First-principles data

With learned potential, on a structure that it relaxed and DFT didn't, we obtain for the CsTi3W6Si18N36(0001) surface in P-6m2 (slab: large) a ΔE_O* (MLFF energy and relaxation, not DFT-relaxed) of 1.72 eV.
With r2SCAN+rVV10, we obtain for Ag15CdMnIn15Se16S16 in P2 an atomic volume of 26 Å^3/atom.
Calculations on the ordered Ga2Sn0.875Ge0.125O5(021) surface in Pmm2 with r²SCAN yield a specific surface energy of 1.0 J/m².
With r²SCAN, we obtain for CaAgN in I4/mmm an atomic volume of 18 Å^3/atom.
Calculations on the Ca4SnTe5(001) surface in P21/m with r²SCAN (remark: may be polar) yield a specific surface energy of 0.8 J/m².
With r²SCAN, we obtain for Ti2Ta3Hg2C4 in P-3m1 a formation enthalpy of -0.7 eV atom⁻¹.
Calculations on NaTeO3 in R3 with HSE06 yield a calculated VBM–CBM gap of 1.5 eV.
Calculations on PtSc2S4 in P-1 with r²SCAN yield an atomic volume of 21 Å^3/atom.
Calculations on V3Re2Os2Al in I4/mmm with r²SCAN yield a formation enthalpy of -0.5 eV atom⁻¹.
With r²SCAN, we obtain for Re8Al9Ge7H in Pm (without spin polarization) a density of 10.72 g/cm3 and an E_coh per atom of 5.09 eV atom⁻¹.
With r²SCAN, we obtain for Lu4Cu3Ag in Im-3m a bulk modulus B of 85 GPa.
With r²SCAN, we obtain for Zn3W3O8 in P213 a net spin moment of 0.0 μB/atom.
With a switching path (energies and Berry phases in r2SCAN), we obtain for ordered Sr0.25Ca0.75ZrO3 in R3 an intrinsic coercive electric field Ec of 5.9 MV/cm.
With r²SCAN, we obtain for Ba2PdHfO6 in Fm-3m a density of 7.99 g/cm3, a decomposition energy ΔEd (compound minus competing phases) of 25 meV atom⁻¹ and an E_coh per atom of 5.79 eV atom⁻¹.
Calculations on Y9Hf2N13 in P4/mmm with r²SCAN yield a bulk modulus B of 162 GPa.
With PBEsol, we obtain for YTi3TaN5 in Pmmn a formation enthalpy of -1.7 eV atom⁻¹.